First-principles data

individual Mn adatom on monolayer graphene by r2SCAN+rVV10 => adatom–C bond length (shortest) at the lowest-barrier diffusion transition state 2.30 Å, transition-state height above the clean surface's topmost atom, for the lowest-barrier hop 2.16 Å, net atomic charge from Bader analysis at the saddle of the easiest hop 0.64 e, magnitude of the adatom's Hirshfeld spin moment at the transition state of the lowest-barrier hop 5.50 Bohr magnetons